First-principles data

1. SbAsTe3 [C2/m]: rVV10 cell volume per atom 32.7 Å³ per atom
2. rubidium dichloroiodide [R-3m]: PET-OMat-S (machine-learned potential) GH 1.55 GPa, Hill Young's modulus EH 4.41 GPa, elastic modulus C11 11.43 GPa, elastic modulus C12 10.45 GPa, elastic modulus C13 7.48 GPa, elastic modulus C33 11.17 GPa
3. Bi2Au2K3Cs [Pm]: r²SCAN (remark: doubtful) εs 13.7
4. Pt3Cu2La [Cmmm]: BEEF-vdW cell volume per atom 18.1 Å³ per atom
5. AlCoRhZr [F-43m]: HSE06 (remark: not the ground state) magnetization M 0.25 Bohr magnetons per atom
6. NaAuF4 [I4/mcm]: r²SCAN calculated band gap Eg 2.59 eV
7. NbZr2HfN4 [Pmmm]: PBEsol B0 287 GPa
8. ZnCu2Br4 [P-42m], at 4.5 GPa: r²SCAN cell volume per atom 22.5 Å³ per atom
9. BiCu2Tl [Pmmn]: PBEsol lowest zone-centre optic mode frequency (negative when imaginary) 37.28 cm⁻¹
10. CaGe4O9 [C2], +1% biaxial strain in the (010) plane, other dimensions held: MACE-MPA-0 (machine-learned potential) energy relative to the unstrained structure 2.162 meV atom⁻¹, mean in-plane normal stress in the tension-positive convention 2.693 GPa
11. NaRuO3 [R-3c]: PBEsol+SOC calculated band gap Eg 0.00 eV
12. AlCd2AuS4 [I-42m]: HSE06 electron effective mass m* 0.18 m_e